First-principles data

PET-MAD-S 1.6 (machine-learned potential) run on SnZnS₂ (P-3m1) finished: lowest optical phonon frequency at Γ (imaginary shown as negative) = -107.1 1/cm